Computed values

With DFT (PBEsol), we obtain for tetragonal ZrO$_{2}$:Ce (P42/nmc, Ce at 6.25% of cations) (epitaxially strained to the (001) plane of the polar phase at -3% biaxial strain, in its own lowest-energy orientation, single Zr$_{30}$Ce$_{2}$O$_{64}$ SQS) (remark: not checked against measurements) a calculated band gap E$_{g}$ (counting any defect levels) of 2.5 eV.